First-principles data

Formula; Symmetry; Theory; Result; experiment
chalcopyrite zinc silicon arsenide; -; r2SCAN+D4, averaged at 300 K; average effective mass of holes 0.35 m_0; -
SnNbTa; Fdd2, #43; r²SCAN; "volumetric mass density 11.36 g cm⁻³; decomposition energy ΔE_d (compound minus competing phases) 42 meV per atom; cohesive energy of the solid 5.94 eV/atom; D(E_F) 0.62 per eV per atom"; -
PtLaSb; P6_3mc, #186; anisotropic Eliashberg theory in r2SCAN; anisotropic Eliashberg T_c (r2SCAN) 0.0 K; -
MnTiO3; Pnma; r2SCAN+U; formation energy from the elements -2.79 eV/atom; MnTiO3 (hexagonal, R-3): formation enthalpy = -1359 kJ/mol (298 K)